crystal, space group, system, theory, largest spin moment on one atom [μB], magnetocrystalline anisotropy (positive for an easy axis) [meV/atom], magnetocrystalline anisotropy per volume (positive for an easy axis) [MJ/m³], orbital moment of the most magnetic element [μB], energy relative to the unstrained cell [meV/atom], "uniaxial stress, positive in tension [GPa]"
K2MnCl4Br2, I4/mmm, +2.4% uniaxial strain along [001], DFT (PBEsol), 2.878, -0.035, -0.210, -0.003, 0.592, 0.366